Simulation summary

| Compound | Space group | System | Method | Remark | Result |
|---|---|---|---|---|---|
| tetragonal HfTaNb₂Ni₄Si₈ | I4mm, tetragonal | spins alternating (101) planes | PBEsol | - | density ρ 7.597 g/cm³; mean NN distance 2.440 Å |
| orthorhombic ScWB₂ | Amm2, orthorhombic | - | r²SCAN | - | density ρ 9.120 g/cm³; mean NN distance 2.099 Å; a 3.095 Å; cell parameter along the b axis 3.264 Å; unit-cell parameter c 9.026 Å; average Sc-site bond length (7 nearest neighbors) 2.491 Å |
| monoclinic Ge₄S₃Te | C2/c, monoclinic | - | PBEsol | - | density ρ 5.021 g/cm³; mean NN distance 2.549 Å; a 7.689 Å; cell parameter along the b axis 16.03 Å; unit-cell parameter c 6.707 Å; lattice parameter β (conventional cell) 124.6 deg |
| trigonal B₄NP₂Sb | P3m1, trigonal | - | r²SCAN | - | density ρ 4.213 g/cm³; mean NN distance 1.870 Å; a 3.214 Å; unit-cell parameter c 10.62 Å; average B-site bond length (first coordination sphere) 1.954 Å |
| Hg7Se6Te | R3m | - | r²SCAN | - | density ρ 7.798 g/cm³; mean NN distance 2.689 Å; a 4.419 Å; unit-cell parameter c 75.77 Å; average Hg-site bond length (4 nearest neighbors) 2.707 Å |
| monoclinic Y₂Os₂CGe₂ | C2/m, monoclinic | - | r²SCAN | - | density ρ 9.664 g/cm³; mean NN distance 2.268 Å; a 11.03 Å; cell parameter along the b axis 4.130 Å; unit-cell parameter c 6.870 Å; lattice parameter β (conventional cell) 128.2 deg |
| ScSnH5 | Immm | - | r²SCAN | - | density ρ 3.088 g/cm³; mean NN distance 1.964 Å; a 3.813 Å; cell parameter along the b axis 5.951 Å; unit-cell parameter c 7.995 Å; average H-site bond length (first coordination sphere) 1.954 Å |
| hexagonal Zr₂PtPdGa₂ | P-6m2, hexagonal | - | r²SCAN | - | density ρ 10.09 g/cm³; mean NN distance 2.704 Å; a 4.477 Å; unit-cell parameter c 5.910 Å; average Zr-site bond length (14 nearest neighbors) 2.974 Å |
| orthorhombic Ta₆VFe | Cmmm, orthorhombic | - | r²SCAN | - | density ρ 14.92 g/cm³; mean NN distance 2.746 Å |
| triclinic Zr₁₀NbW | P-1, triclinic | - | r²SCAN | - | density ρ 7.436 g/cm³; mean NN distance 2.885 Å; a 5.829 Å; cell parameter along the b axis 7.064 Å; unit-cell parameter c 7.630 Å; average Nb-site bond length (8 nearest neighbors) 2.959 Å |
| Cd2Be6S5Te3 | P3m1 | - | r²SCAN | - | density ρ 4.256 g/cm³; mean NN distance 2.260 Å; a 3.801 Å; unit-cell parameter c 25.63 Å; average Be-site bond length (4 nearest neighbors) 2.299 Å |
| cubic TiNbZn₄ | F-43m, cubic | -3% biaxial strain in the (001) plane | r²SCAN | - | density ρ 7.861 g/cm³; mean NN distance 2.562 Å; distance from niobium to the closest atom in its first coordination shell 2.861 Å; longest Nb bond length in the first coordination shell 3.024 Å; (001) out-of-plane strain 2.283 % |
| monoclinic In₂CdTe₂ | P2₁/m, monoclinic | - | PBEsol | - | density ρ 6.707 g/cm³; mean NN distance 2.907 Å; a 6.459 Å; cell parameter along the b axis 4.242 Å; unit-cell parameter c 10.91 Å; lattice parameter β (conventional cell) 98.34 deg |
| hexagonal SrFe₂O₆ | P6₃/mcm, hexagonal | - | r²SCAN | not the ground state | density ρ 4.395 g/cm³; mean NN distance 1.915 Å; a 4.875 Å; unit-cell parameter c 10.84 Å; average Fe-site bond length (6 nearest neighbors) 1.841 Å |
| Pb5Zn2Se2Te5 | R3m | - | r²SCAN | - | density ρ 7.377 g/cm³; mean NN distance 2.916 Å; a 4.372 Å; unit-cell parameter c 80.08 Å; average Zn-site bond length (6 nearest neighbors) 3.026 Å |
| tetragonal VAu | P4/mmm, tetragonal | +3% uniaxial strain along [001] | r²SCAN | - | density ρ 13.48 g/cm³; longest Au bond length in the first coordination shell 2.842 Å |
| monoclinic CsInSe₂ | C2/c, monoclinic | - | r²SCAN | - | density ρ 4.372 g/cm³; mean NN distance 2.901 Å; a 8.294 Å; cell parameter along the b axis 12.43 Å; unit-cell parameter c 6.663 Å; lattice parameter β (conventional cell) 116.2 deg |
| Sc2CS | R-3m | - | r²SCAN | - | density ρ 3.627 g/cm³; mean NN distance 2.419 Å; a 3.459 Å; unit-cell parameter c 17.76 Å; average Sc-site bond length (6 nearest neighbors) 2.494 Å |
| orthorhombic AgPb₂GaS₄ | Pmn2₁, orthorhombic | - | r²SCAN | - | density ρ 5.454 g/cm³; mean NN distance 2.422 Å; a 8.095 Å; cell parameter along the b axis 8.683 Å; unit-cell parameter c 6.240 Å; average Pb-site bond length (4 nearest neighbors) 2.908 Å |
| orthorhombic PdPt₅B₂ | Immm, orthorhombic | - | r²SCAN | - | density ρ 16.96 g/cm³; mean NN distance 2.260 Å; a 3.431 Å; cell parameter along the b axis 5.486 Å; unit-cell parameter c 11.48 Å; average Pt-site bond length (first coordination sphere) 2.233 Å |
| Ru3Cu2 | R-3m | - | r²SCAN | - | density ρ 10.98 g/cm³; mean NN distance 2.599 Å; a 2.648 Å; unit-cell parameter c 32.15 Å; average Ru-site bond length (12 nearest neighbors) 2.635 Å |
| hexagonal SrLiAs | P6₃/mmc, hexagonal | - | r²SCAN | - | density ρ 3.955 g/cm³; mean NN distance 2.824 Å; a 4.480 Å; unit-cell parameter c 8.187 Å; average Li-site bond length (3 nearest neighbors) 2.587 Å |
| orthorhombic Ag₂ZnSnS₂Te₂ | Aem2, orthorhombic | - | PBEsol | - | density ρ 5.645 g/cm³; mean NN distance 2.465 Å; a 8.442 Å; cell parameter along the b axis 8.706 Å; unit-cell parameter c 11.51 Å |
| Co8InGeAl6 | Fmmm | - | PBEsol | - | density ρ 7.248 g/cm³; mean NN distance 2.446 Å; a 5.780 Å; cell parameter along the b axis 8.082 Å; unit-cell parameter c 16.10 Å; average Ge-site bond length (8 nearest neighbors) 2.476 Å |
| hexagonal Pt₂MoS₄Se₂ | P-6m2, hexagonal | - | r²SCAN+rVV10 | - | density ρ 7.044 g/cm³; mean NN distance 2.461 Å; a 3.385 Å; unit-cell parameter c 18.35 Å; average Pt-site bond length (6 nearest neighbors) 2.427 Å |
| Au12InSn2 | I4/m | - | r²SCAN | - | density ρ 16.24 g/cm³; mean NN distance 2.931 Å; a 6.673 Å; average Au-site bond length (12 nearest neighbors) 2.969 Å |
| trigonal Ta₂WSi₂C₅ | P3m1, trigonal | - | PBEsol | - | density ρ 8.975 g/cm³; mean NN distance 1.968 Å; a 3.191 Å; unit-cell parameter c 27.78 Å; average W-site bond length (4 nearest neighbors) 2.040 Å |
| PtAg3Cu4 | Pmm2 | - | PBEsol | - | density ρ 11.58 g/cm³; mean NN distance 2.616 Å; a 3.818 Å; cell parameter along the b axis 3.929 Å; unit-cell parameter c 7.386 Å; average Pt-site bond length (12 nearest neighbors) 2.710 Å |
| monoclinic SbB₃P₃As | Cm, monoclinic | - | r²SCAN | - | density ρ 3.919 g/cm³; mean NN distance 2.017 Å; a 12.33 Å; cell parameter along the b axis 3.198 Å; unit-cell parameter c 6.951 Å; lattice parameter β (conventional cell) 95.17 deg |
| tetragonal Ba₃NaMg₄ | P4/mmm, tetragonal | - | r²SCAN | - | density ρ 2.862 g/cm³; mean NN distance 3.619 Å; a 4.217 Å; unit-cell parameter c 17.36 Å; average Na-site bond length (8 nearest neighbors) 3.423 Å |
| orthorhombic MoZr₂TiN₂ | Amm2, orthorhombic | - | r²SCAN | - | density ρ 6.957 g/cm³; mean NN distance 2.117 Å; a 3.179 Å; cell parameter along the b axis 7.646 Å; unit-cell parameter c 6.959 Å; average Mo-site bond length (3 nearest neighbors) 2.141 Å |
| tetragonal CoPtRh₃Al₃ | P4mm, tetragonal | - | r²SCAN | - | density ρ 10.19 g/cm³; mean NN distance 2.527 Å; a 2.877 Å; unit-cell parameter c 12.68 Å; average Rh-site bond length (first coordination sphere) 2.731 Å |